Computed values

| Formula | Symmetry | System | measured | Theory | Result |
|---|---|---|---|---|---|
| BeGeN2 | Pna2_1 | - | - | r2SCAN+rVV10 | rigidity modulus 158 GPa; modulus of elasticity 379 GPa |
| CuF2 | P4_2/mnm | - | - | HSE | calculated band gap E_g 4.25 eV |
| Al2BeO6Ti | Pnma | - | - | r²SCAN | negative of the reaction energy with ice 0.12 eV per molecule; first-step mass uptake from ice 8.7 % |
| GaP | P4_2/mnm | - | GaP (F-43m): smallest direct gap 2.74 eV (gap at the Γ point) | HSE | calculated E_g (direct) 2.08 eV |
| CuIn2Se3Cl | Cm | - | - | HSE06+D3 | net spin moment 0.00 μB/atom |
| AuScO2 | R-3m | temperature: 300 | - | r²SCAN | lattice contribution to the thermal conductivity at room temperature, maximized over direction (Boltzmann equation, r2SCAN functional) 21.51 W m⁻¹ K⁻¹; direction-averaged phonon thermal conductivity of the isotopically pure crystal at room temperature from the Boltzmann transport equation with r2SCAN 17.49 W m⁻¹ K⁻¹; four-phonon contribution to the total scattering rate of heat-carrying phonons at room temperature (BTE, r2SCAN) 13.7 %; MFP below which phonons contribute 50% of κ_lat at room temperature (r²SCAN, BTE) 43.7 nm; aa component of the lattice thermal conductivity tensor at room temperature (BTE with r2SCAN force constants) 15.47 W m⁻¹ K⁻¹; component of the lattice thermal conductivity tensor along b at room temperature (DFT-r2SCAN, BTE) 15.47 W m⁻¹ K⁻¹ |
| C2Hf3N2Ta | R-3m | - | - | r²SCAN | E_f -1.43 eV per atom |
| Ga2MgTe4 | Pc | - | - | r2SCAN+rVV10 | volume per atom 31.9 A^3/atom |
| perovskite NaO3Sb | Pnma | temperature: 300, bands: hse06, carriers: electrons, doping: 19 | - | r2SCAN's bands fitted to HSE06's (with spin-orbit coupling) | E_g used (HSE06+SOC) 3.03 eV |
| K3Mg2NaO8Si2 | Pc | - | - | r2SCAN+rVV10 | net spin moment 0.00 μB/atom |
| Al4La3O7 | I4/mmm | - | - | r²SCAN | net spin moment 0.00 μB/atom |
| OSeZn2 | I-42d | - | - | r²SCAN | aa component of the lattice thermal conductivity tensor at room temperature (BTE with r2SCAN force constants) 10.82 W m⁻¹ K⁻¹; component of the lattice thermal conductivity tensor along b at room temperature (DFT-r2SCAN, BTE) 10.82 W m⁻¹ K⁻¹; lattice thermal conductivity along [001] at room temperature obtained by solving the BTE with r2SCAN force constants 12.27 W m⁻¹ K⁻¹; MFP below which phonons contribute 50% of κ_lat at room temperature (r²SCAN, BTE) 94.0 nm; direction-averaged phonon thermal conductivity of the isotopically pure crystal at room temperature from the Boltzmann transport equation with r2SCAN 11.80 W m⁻¹ K⁻¹; four-phonon contribution to the total scattering rate of heat-carrying phonons at room temperature (BTE, r2SCAN) 9.7 % |
| HfPtRuSnTeZr | Pmm2 | - | - | r²SCAN | net spin moment 0.00 μB/atom |
| CuO3Pd2 | Cccm | - | - | r2SCAN+U | rigidity modulus 42 GPa; modulus of elasticity 115 GPa |
| Ga2MgN4Si | Pmn2_1 | - | - | HSE | calculated E_g (direct) 4.53 eV; calculated E_g (with SOC) 4.45 eV |
| AlCuMg2Te4 | I-4 | - | - | r2SCAN+rVV10 | bulk modulus B_0 47 GPa |